DD-PBE0 on HSE06 geometries run on monoclinic HfO2 (space group P21/c), La on Hf's site, charge +2, spin 3/2, about C1 symmetry, nucleus: Hf with 7 O at 2.05 to 2.18 Å, 7.86 Å from the atom with the most spin (remark: a lower, rearranged state exists) finished: integrated spin magnetization in the atom's Voronoi volume = -0.022 electrons